First-principles data

* Ge/SiGe (53.125% Ge) interface on a (001) Si0.3125Ge0.6875 substrate: HSE06 + spin-orbit coupling ΔEc (Si0.46875Ge0.53125 relative to Ge) -0.251 eV, ΔEv (Ge relative to Si0.46875Ge0.53125) 0.424 eV, calculated band gap Eg of Ge 0.699 eV, calculated band gap Eg of Si0.46875Ge0.53125 0.872 eV
* InGaP (68.75% In)/InAlP (68.75% In) interface on a (001) In0.6875Ga0.3125P substrate: HSE06 + spin-orbit coupling ΔEc (In0.6875Al0.3125P relative to In0.6875Ga0.3125P) 0.337 eV, ΔEv (In0.6875Ga0.3125P relative to In0.6875Al0.3125P) 0.135 eV, calculated band gap Eg of In0.6875Ga0.3125P 1.63 eV, calculated band gap Eg of In0.6875Al0.3125P 2.10 eV
* Hg0.6875Cd0.0625Mg0.25S0.6875Te0.3125/HgZnTe (6.25% Hg) interface on a (110) ZnTe substrate: HSE06 + spin-orbit coupling ΔEc (Hg0.0625Zn0.9375Te relative to Hg0.6875Cd0.0625Mg0.25S0.6875Te0.3125) 1.54 eV, ΔEv (Hg0.6875Cd0.0625Mg0.25S0.6875Te0.3125 relative to Hg0.0625Zn0.9375Te) -0.467 eV, calculated band gap Eg of Hg0.6875Cd0.0625Mg0.25S0.6875Te0.3125 0.714 eV, calculated band gap Eg of Hg0.0625Zn0.9375Te 1.78 eV
* Si0.28125Ge0.71875/Si0.90625Ge0.09375 on Si0.25Ge0.75(001): HSE06 + spin-orbit coupling ΔEc (Si0.90625Ge0.09375 relative to Si0.28125Ge0.71875) -0.594 eV, ΔEv (Si0.28125Ge0.71875 relative to Si0.90625Ge0.09375) 0.325 eV, calculated band gap Eg of Si0.28125Ge0.71875 0.917 eV, calculated band gap Eg of Si0.90625Ge0.09375 0.648 eV
* MgZnO (31.25% Mg)/MgZnO (37.5% Mg) interface on a (0001) GaN substrate: HSE06 + spin-orbit coupling ΔEc (Mg0.375Zn0.625O relative to Mg0.3125Zn0.6875O) 0.0915 eV, calculated band gap Eg of Mg0.3125Zn0.6875O 3.14 eV, calculated band gap Eg of Mg0.375Zn0.625O 3.33 eV
* Al0.8125Ga0.1875As0.6875P0.3125/GaAs interface on a (001) GaAs substrate: HSE06 + spin-orbit coupling ΔEc (GaAs relative to Al0.8125Ga0.1875As0.6875P0.3125) -0.0355 eV, ΔEv (Al0.8125Ga0.1875As0.6875P0.3125 relative to GaAs) -0.579 eV, calculated band gap Eg of Al0.8125Ga0.1875As0.6875P0.3125 1.92 eV, calculated band gap Eg of GaAs 1.30 eV
* In0.4375Al0.5Ga0.0625Sb/InAlSb (6.25% In) interface on a (110) AlSb substrate: HSE06 + spin-orbit coupling ΔEc (In0.0625Al0.9375Sb relative to In0.4375Al0.5Ga0.0625Sb) 0.197 eV, ΔEv (In0.4375Al0.5Ga0.0625Sb relative to In0.0625Al0.9375Sb) 0.326 eV, calculated band gap Eg of In0.4375Al0.5Ga0.0625Sb 0.956 eV, calculated band gap Eg of In0.0625Al0.9375Sb 1.48 eV
* SrZrO3/PbHfO3 interface on a (001) KTaO3 substrate: a dielectric-dependent hybrid + spin-orbit coupling (remark: this method failed a lab check: barrier for electrons) ΔEc (PbHfO3 relative to SrZrO3) -1.57 eV
* CdZnO (25% Cd)/Mg0.3125Cd0.1875Zn0.5O interface on a (0001) In0.3125Ga0.6875N substrate: HSE06 + spin-orbit coupling ΔEc (Mg0.3125Cd0.1875Zn0.5O relative to Cd0.25Zn0.75O) 0.500 eV, calculated band gap Eg of Cd0.25Zn0.75O 1.90 eV, calculated band gap Eg of Mg0.3125Cd0.1875Zn0.5O 2.69 eV
* CdZnO (12.5% Cd)/MgZnO (18.75% Mg) interface on a (0001) ZnO substrate: HSE06 + spin-orbit coupling ΔEc (Mg0.1875Zn0.8125O relative to Cd0.125Zn0.875O) 0.551 eV, calculated band gap Eg of Cd0.125Zn0.875O 2.12 eV, calculated band gap Eg of Mg0.1875Zn0.8125O 2.86 eV
* Al0.1875Ga0.8125As/In0.4375Al0.1875Ga0.375As on GaAs(001): HSE06 + spin-orbit coupling ΔEc (In0.4375Al0.1875Ga0.375As relative to Al0.1875Ga0.8125As) -0.301 eV, ΔEv (Al0.1875Ga0.8125As relative to In0.4375Al0.1875Ga0.375As) -0.159 eV, calculated band gap Eg of Al0.1875Ga0.8125As 1.53 eV, calculated band gap Eg of In0.4375Al0.1875Ga0.375As 1.07 eV
* Zn0.1875Cd0.125Mg0.6875S0.75Se0.25/In0.0625Al0.4375Ga0.5As interface on a (110) Ge substrate: HSE06 + spin-orbit coupling (remark: this method failed a lab check: barrier for electrons) ΔEc (In0.0625Al0.4375Ga0.5As relative to Zn0.1875Cd0.125Mg0.6875S0.75Se0.25) 0.129 eV
* GaAsSb (37.5% Sb)/AlGaAs (25% Al) interface on a (001) GaP0.625Sb0.375 substrate: HSE06 + spin-orbit coupling ΔEc (Al0.25Ga0.75As relative to GaAs0.625Sb0.375) 0.0672 eV, ΔEv (GaAs0.625Sb0.375 relative to Al0.25Ga0.75As) 0.636 eV, calculated band gap Eg of GaAs0.625Sb0.375 0.841 eV, calculated band gap Eg of Al0.25Ga0.75As 1.54 eV
* Si0.59375Ge0.375Sn0.03125/Ge interface on a (001) Ge substrate: HSE06 + spin-orbit coupling ΔEc (Ge relative to Si0.59375Ge0.375Sn0.03125) 0.390 eV, ΔEv (Si0.59375Ge0.375Sn0.03125 relative to Ge) -0.326 eV, calculated band gap Eg of Si0.59375Ge0.375Sn0.03125 0.652 eV, calculated band gap Eg of Ge 0.716 eV
* Zn0.25Mg0.75S/ZnS0.375Se0.625 on Zn0.6875Cd0.3125S(001): HSE06 + spin-orbit coupling ΔEc (ZnS0.375Se0.625 relative to Zn0.25Mg0.75S) -0.277 eV, ΔEv (Zn0.25Mg0.75S relative to ZnS0.375Se0.625) -1.24 eV, calculated band gap Eg of Zn0.25Mg0.75S 4.14 eV, calculated band gap Eg of ZnS0.375Se0.625 2.62 eV
* ZnCdSe (25% Zn)/ZnMgSe (12.5% Zn) interface on a (001) Zn0.25Cd0.75Se substrate: HSE06 + spin-orbit coupling ΔEc (Zn0.125Mg0.875Se relative to Zn0.25Cd0.75Se) 0.985 eV, ΔEv (Zn0.25Cd0.75Se relative to Zn0.125Mg0.875Se) 0.679 eV, calculated band gap Eg of Zn0.25Cd0.75Se 1.54 eV, calculated band gap Eg of Zn0.125Mg0.875Se 3.20 eV
* β-(In0.25Ga0.75)2O3/β-(Al0.125Ga0.875)2O3 interface on a (010) β-In0.25Ga1.75O3 substrate: a dielectric-dependent hybrid + spin-orbit coupling ΔEc (β-(Al0.125Ga0.875)2O3 relative to β-(In0.25Ga0.75)2O3) 0.629 eV, calculated band gap Eg of β-(In0.25Ga0.75)2O3 4.45 eV, calculated band gap Eg of β-(Al0.125Ga0.875)2O3 5.05 eV
* Si/Si0.71875Ge0.15625Sn0.125 interface on a (001) Si0.21875Ge0.78125 substrate: HSE06 + spin-orbit coupling ΔEc (Si0.71875Ge0.15625Sn0.125 relative to Si) 0.399 eV, ΔEv (Si relative to Si0.71875Ge0.15625Sn0.125) -0.199 eV, calculated band gap Eg of Si 0.610 eV, calculated band gap Eg of Si0.71875Ge0.15625Sn0.125 0.809 eV
* ZnCdSe (43.75% Zn)/Zn0.4375Cd0.3125Mg0.25S0.125Se0.875 interface on a (001) InP substrate: HSE06 + spin-orbit coupling ΔEc (Zn0.4375Cd0.3125Mg0.25S0.125Se0.875 relative to Zn0.4375Cd0.5625Se) 0.317 eV, ΔEv (Zn0.4375Cd0.5625Se relative to Zn0.4375Cd0.3125Mg0.25S0.125Se0.875) 0.225 eV, calculated band gap Eg of Zn0.4375Cd0.5625Se 1.68 eV, calculated band gap Eg of Zn0.4375Cd0.3125Mg0.25S0.125Se0.875 2.23 eV
* Si0.84375Ge0.15625/Si0.96875Ge0.03125 on Si(001): HSE06 + spin-orbit coupling ΔEc (Si0.96875Ge0.03125 relative to Si0.84375Ge0.15625) -0.0343 eV, ΔEv (Si0.84375Ge0.15625 relative to Si0.96875Ge0.03125) 0.130 eV, calculated band gap Eg of Si0.84375Ge0.15625 1.00 eV, calculated band gap Eg of Si0.96875Ge0.03125 1.10 eV
* In0.375Al0.1875Ga0.4375As/In0.5Al0.4375Ga0.0625As interface on a (001) In0.375Al0.625As substrate: HSE06 + spin-orbit coupling ΔEc (In0.5Al0.4375Ga0.0625As relative to In0.375Al0.1875Ga0.4375As) 0.159 eV, ΔEv (In0.375Al0.1875Ga0.4375As relative to In0.5Al0.4375Ga0.0625As) 0.132 eV, calculated band gap Eg of In0.375Al0.1875Ga0.4375As 1.05 eV, calculated band gap Eg of In0.5Al0.4375Ga0.0625As 1.34 eV
* β-(In0.125Ga0.875)2O3/β-Al0.75In0.5Ga0.75O3 interface on a (010) β-Ga2O3 substrate: a dielectric-dependent hybrid + spin-orbit coupling ΔEc (β-Al0.75In0.5Ga0.75O3 relative to β-(In0.125Ga0.875)2O3) 0.190 eV, calculated band gap Eg of β-(In0.125Ga0.875)2O3 4.85 eV, calculated band gap Eg of β-Al0.75In0.5Ga0.75O3 4.96 eV
* GaAs0.875P0.125/In0.6875Ga0.3125P on GaAs(110): HSE06 + spin-orbit coupling ΔEc (In0.6875Ga0.3125P relative to GaAs0.875P0.125) -0.00641 eV, ΔEv (GaAs0.875P0.125 relative to In0.6875Ga0.3125P) 0.313 eV, calculated band gap Eg of GaAs0.875P0.125 1.39 eV, calculated band gap Eg of In0.6875Ga0.3125P 1.69 eV
* AlAsP (43.75% P)/GaAsP (43.75% P) interface on a (001) GaAs0.5625P0.4375 substrate: HSE06 + spin-orbit coupling ΔEc (GaAs0.5625P0.4375 relative to AlAs0.5625P0.4375) 0.486 eV, ΔEv (AlAs0.5625P0.4375 relative to GaAs0.5625P0.4375) -0.575 eV, calculated band gap Eg of AlAs0.5625P0.4375 2.01 eV, calculated band gap Eg of GaAs0.5625P0.4375 1.92 eV
* In0.8125Ga0.1875As0.0625P0.9375/In0.5Al0.1875Ga0.3125As0.5P0.5 interface on a (001) InP substrate: HSE06 + spin-orbit coupling ΔEc (In0.5Al0.1875Ga0.3125As0.5P0.5 relative to In0.8125Ga0.1875As0.0625P0.9375) 0.0960 eV, ΔEv (In0.8125Ga0.1875As0.0625P0.9375 relative to In0.5Al0.1875Ga0.3125As0.5P0.5) -0.117 eV, calculated band gap Eg of In0.8125Ga0.1875As0.0625P0.9375 1.32 eV, calculated band gap Eg of In0.5Al0.1875Ga0.3125As0.5P0.5 1.30 eV
* AlP/InGaP (18.75% In) interface on a (110) In0.1875Ga0.8125P substrate: HSE06 + spin-orbit coupling ΔEc (In0.1875Ga0.8125P relative to AlP) 0.576 eV, ΔEv (AlP relative to In0.1875Ga0.8125P) -0.575 eV, calculated band gap Eg of AlP 2.20 eV, calculated band gap Eg of In0.1875Ga0.8125P 2.20 eV
* In0.125Al0.4375Ga0.4375N/Al0.125Ga0.875N on Al0.625Ga0.375N(0001): HSE06 + spin-orbit coupling ΔEc (Al0.125Ga0.875N relative to In0.125Al0.4375Ga0.4375N) 0.0763 eV, calculated band gap Eg of In0.125Al0.4375Ga0.4375N 3.59 eV, calculated band gap Eg of Al0.125Ga0.875N 3.56 eV
* GeSn (12.5% Sn)/SiGe (81.25% Ge) interface on a (001) Ge substrate: HSE06 + spin-orbit coupling ΔEc (Si0.1875Ge0.8125 relative to Ge0.875Sn0.125) 0.0702 eV, ΔEv (Ge0.875Sn0.125 relative to Si0.1875Ge0.8125) 0.370 eV, calculated band gap Eg of Si0.1875Ge0.8125 0.824 eV
* KNbO3/Ba0.5Pb0.5TiO3 on K0.5Na0.5TaO3(001): a dielectric-dependent hybrid + spin-orbit coupling (remark: this method failed a lab check: barrier for electrons) ΔEc (Ba0.5Pb0.5TiO3 relative to KNbO3) 0.419 eV
* La0.5Bi0.5Sc0.5Y0.5O3/SrHfO3 interface on a (001) SrHfO3 substrate: a dielectric-dependent hybrid + spin-orbit coupling (remark: this method failed a lab check: barrier for electrons) ΔEc (SrHfO3 relative to La0.5Bi0.5Sc0.5Y0.5O3) 1.39 eV
* InGaSb (6.25% In)/In0.375Al0.25Ga0.375Sb interface on a (001) InAs substrate: HSE06 + spin-orbit coupling ΔEc (In0.375Al0.25Ga0.375Sb relative to In0.0625Ga0.9375Sb) 0.188 eV, ΔEv (In0.0625Ga0.9375Sb relative to In0.375Al0.25Ga0.375Sb) 0.00352 eV, calculated band gap Eg of In0.0625Ga0.9375Sb 0.516 eV, calculated band gap Eg of In0.375Al0.25Ga0.375Sb 0.708 eV
* Cd0.125Zn0.875O/Mg0.125Zn0.875O on ZnO(0001): HSE06 + spin-orbit coupling ΔEc (Mg0.125Zn0.875O relative to Cd0.125Zn0.875O) 0.478 eV, calculated band gap Eg of Cd0.125Zn0.875O 2.12 eV, calculated band gap Eg of Mg0.125Zn0.875O 2.74 eV